Computed values

We ran r²SCAN+rVV10 on (cyclopentadienyl)trimethoxohafnium adsorbed on amorphous HfO2 with 6.7×10¹⁴ OH/cm² (A = 1.19 nm² per cell) (remark: one patch of a glass that a learned potential made) and found that its closest O···Hf contact, O of the molecule to Hf of the surface is 2.15 angstrom, its closest Hf···O contact, Hf of the molecule to O of the surface is 2.15 angstrom, its closest O···H contact, O of the molecule to H of the surface is 1.72 angstrom, its maximum Hf-O bond strain in the molecule on adsorption is 13 % and its net Bader charge of the adsorbed molecule is 0.02 e.